Calculated properties

| Crystal | Symmetry | System | Theory | Remark | Substitution energy E_sub [eV] |
|---|---|---|---|---|---|
| rock-salt CaO | Fm-3m | Si substituting for O, 1 in 16 | MS1 | doubtful: it includes the strain energy of another functional's geometry | 11.01 |
| ζ-Cu10Sn3 | P6_3/m | Ni substituting for Cu (site 1 of 4), substitution level 1/20 | HSE06 | doubtful | 0.08 |
| Hf4InN3 | P6_3/mmc | P substituting for N (site 2 of 2), substitution level 1/18 | HSE06 | - | 2.44 |
| tau-boride Co20Al3B6 | - | Br substituting for B, substitution level 1/6 | optB88-vdW | doubtful: it includes the strain energy of another functional's geometry | 4.38 |